Computed values

With r2SCAN+rVV10, we obtain for tetragonal Sr2CoN (strontium cobalt nitride) (No. 123) a largest magnetic moment from the spin density integrated over an atomic sphere of 1.20 μ_B.
Calculations on tetragonal Hf-Co-Rh compound Hf4CoRh3 (No. 139) with r2SCAN yield a largest magnetic moment from the spin density integrated over an atomic sphere of 1.62 μ_B.
Calculations on V2Fe3Si (P63/mmc) with r2SCAN yield a largest magnetic moment from the spin density integrated over an atomic sphere of 2.08 μ_B and a relative energy of the lowest-lying non-altermagnetic spin structure (lowest altermagnet taken as zero) of -148 meV per magnetic atom.
Calculations on monoclinic B4CaO12Ti3 (No. 5) with r2SCAN+U yield a largest magnetic moment from the spin density integrated over an atomic sphere of 0.70 μ_B.
With r2SCAN+rVV10, we obtain for rhombohedral NpRbSeTe (No. 160) a largest magnetic moment from the spin density integrated over an atomic sphere of 3.78 μ_B.
Calculations on monoclinic Na2Co2(C2O4)3·2H2O (No. 14) with r2SCAN+U+rVV10 yield a largest magnetic moment from the spin density integrated over an atomic sphere of 2.62 μ_B and a relative energy of the lowest-lying non-altermagnetic spin structure (lowest altermagnet taken as zero) of -4.1 meV per magnetic atom.
Calculations on Cs2Co2PdSe4 (Fmmm) with r2SCAN+rVV10 yield a largest magnetic moment from the spin density integrated over an atomic sphere of 1.23 μ_B, an avg. spin splitting (VBM − 1 eV to VBM) of 0.092 eV, a mean spin-splitting energy over the first 1 eV of the unoccupied bands of 0.071 eV and a relative energy of the lowest-lying non-altermagnetic spin structure (lowest altermagnet taken as zero) of -0.1 meV per magnetic atom.
With r2SCAN+rVV10, we obtain for monoclinic K2Sc2NpS6 (potassium scandium neptunium sulfide) (No. 12) a largest magnetic moment from the spin density integrated over an atomic sphere of 2.91 μ_B.
Calculations on tetragonal W-Co compound W2Co (No. 140) with r2SCAN yield a largest magnetic moment from the spin density integrated over an atomic sphere of 0.47 μ_B.
Calculations on orthorhombic Cr-Rh-Ir compound Cr6Rh5Ir (No. 71) with r2SCAN yield a largest magnetic moment from the spin density integrated over an atomic sphere of 2.88 μ_B.
With r2SCAN, we obtain for tetragonal Sr2MnPd3Sb4 (strontium manganese palladium antimonide) (No. 115) a largest magnetic moment from the spin density integrated over an atomic sphere of 4.09 μ_B.
Calculations on rhombohedral B7ClCo3O13 boracite with r2SCAN+U yield a largest magnetic moment from the spin density integrated over an atomic sphere of 2.60 μ_B, an avg. spin splitting (VBM − 1 eV to VBM) of 0.020 eV, a mean spin-splitting energy over the first 1 eV of the unoccupied bands of 0.008 eV and a relative energy of the lowest-lying non-altermagnetic spin structure (lowest altermagnet taken as zero) of 0.5 meV per magnetic atom.
Calculations on KSeF6 (R-3m) with r2SCAN yield a largest magnetic moment from the spin density integrated over an atomic sphere of 0.16 μ_B.
With r2SCAN+rVV10, we obtain for FrFe2Te3 (Cmcm) a largest magnetic moment from the spin density integrated over an atomic sphere of 3.22 μ_B and a relative energy of the lowest-lying non-altermagnetic spin structure (lowest altermagnet taken as zero) of -3.0 meV per magnetic atom.
With r2SCAN, we obtain for orthorhombic O6OsRbSb (No. 74) a largest magnetic moment from the spin density integrated over an atomic sphere of 0.73 μ_B, an avg. spin splitting (VBM − 1 eV to VBM) of 0.030 eV, a mean spin-splitting energy over the first 1 eV of the unoccupied bands of 0.070 eV and a max. current spin polarization P_max of 62 %.
With r2SCAN+U, we obtain for monoclinic Cu3TiO4 (copper titanium oxide) (No. 10) a largest magnetic moment from the spin density integrated over an atomic sphere of 0.63 μ_B.
With r2SCAN, we obtain for tetragonal Hf-Cr-Ir compound HfCrIr2 (No. 123) a largest magnetic moment from the spin density integrated over an atomic sphere of 3.24 μ_B.
Calculations on monoclinic Fe3Se4 (iron selenide) (No. 12) with r2SCAN yield a largest magnetic moment from the spin density integrated over an atomic sphere of 3.27 μ_B. Experiment gives Fe3Se4 (C2/m) an ordered moment of 2.27 μB (monoclinic, pseudo NiAs type, powder, for Fe, 4.2 K, Fe(2) site, 4(i), neutron diffraction).
With r2SCAN+U, we obtain for ZnVP2O7 (P-1) a largest magnetic moment from the spin density integrated over an atomic sphere of 2.27 μ_B.
Calculations on monoclinic B4BaMo3O12 (No. 5) with r2SCAN+U yield a largest magnetic moment from the spin density integrated over an atomic sphere of 1.68 μ_B.
Calculations on Rb2KCu2Cl7 (I4/mmm) with r2SCAN+U+rVV10 yield a largest magnetic moment from the spin density integrated over an atomic sphere of 0.47 μ_B.
Calculations on tetragonal Mg-Cr-Rh-In compound MgCrRh4In2 (No. 123) with r2SCAN yield a largest magnetic moment from the spin density integrated over an atomic sphere of 3.04 μ_B.
Calculations on rhombohedral CsRuCl6 (cesium ruthenium chloride) (No. 166) with r2SCAN+rVV10 yield a largest magnetic moment from the spin density integrated over an atomic sphere of 1.76 μ_B.
Calculations on monoclinic Ti-Sn-Bi compound Ti8Sn2Bi (No. 12) with r2SCAN yield a largest magnetic moment from the spin density integrated over an atomic sphere of 1.03 μ_B.
Calculations on La2MnIr2 (Immm) with r2SCAN yield a largest magnetic moment from the spin density integrated over an atomic sphere of 3.80 μ_B.
Calculations on RbCeHgTe3 (Cmcm) with r2SCAN+rVV10 yield a largest magnetic moment from the spin density integrated over an atomic sphere of 1.05 μ_B and a relative energy of the lowest-lying non-altermagnetic spin structure (lowest altermagnet taken as zero) of -1.2 meV per magnetic atom.
Calculations on WCo3 (P-6m2) with r2SCAN yield a largest magnetic moment from the spin density integrated over an atomic sphere of 1.98 μ_B.
Calculations on triclinic Ba4MnN4 (barium manganese nitride) (No. 2) with r2SCAN yield a largest magnetic moment from the spin density integrated over an atomic sphere of 1.35 μ_B.
With r2SCAN+U, we obtain for monoclinic SrZnCo2F8 (strontium zinc cobalt fluoride) (No. 10) a largest magnetic moment from the spin density integrated over an atomic sphere of 2.63 μ_B.
With r2SCAN, we obtain for orthorhombic Mo-Co-Rh compound Mo2CoRh5 (No. 38) a largest magnetic moment from the spin density integrated over an atomic sphere of 1.82 μ_B.
With r2SCAN, we obtain for orthorhombic YCo2RhB2 (yttrium cobalt rhodium boride) (No. 65) a largest magnetic moment from the spin density integrated over an atomic sphere of 0.72 μ_B and a relative energy of the lowest-lying non-altermagnetic spin structure (lowest altermagnet taken as zero) of -12 meV per magnetic atom.
With r2SCAN, we obtain for tetragonal ScFe2Ga2C (scandium iron gallium carbide) (No. 123) a largest magnetic moment from the spin density integrated over an atomic sphere of 1.95 μ_B and a relative energy of the lowest-lying non-altermagnetic spin structure (lowest altermagnet taken as zero) of -39 meV per magnetic atom.